First-principles data

compound, symmetry, system, method, result
ordered NbW0.8Mo0.2, P4/mmm, "(110) face, thickness t = 6.8 Å", HSE06 hybrid DFT, workfunction 4.76 eV
TaSn3S2Se6, P2/m, -, r2SCAN+D3(BJ), a-axis length 6.122 Å; unit-cell edge length b 3.691 Å; lattice constant c 13.28 Å; mass density 5.950 g/cm3; mean nearest-neighbor separation 2.599 Å; conventional unit-cell parameter β 90.04 °
RhNiP, P4/nmm, "Al-for-Ni substitution, site fraction 1/8", HSE06 hybrid DFT, energy of substitution 1.81 eV
Y2AgAl8, Cmmm, "Sn-for-Al substitution (site 2 of 3), site fraction 1/24", PET-OMAD-S (machine-learned potential), energy of substitution 0.01 eV
Ca4AsBiO, I4mm, -, rev-vdW-DF2, calculated maximum gap around the Fermi energy 1.062 eV; calculated HOMO-LUMO gap 1.062 eV
CaPdIn2, -, "(001)-cut slab, ~8 Å thick, outermost In replaced by Cd", HSE06 hybrid DFT, workfunction 3.83 eV
monoclinic CoGeO3, -, "neutral Ge antisite on the Co site (site 2 of 2), 40-atom simulation cell", PBEsol+DMFT, largest screened d-shell local moment in the paramagnetic phase 2.886 μB; largest instantaneous d-shell moment m_inst 2.907 μB
ZnSi3O7, Cc, "neutral Si antisite on the Zn site, 44-atom simulation cell", GGA-PBEsol, calculated maximum gap around the Fermi energy 2.942 eV; calculated HOMO-LUMO gap 2.942 eV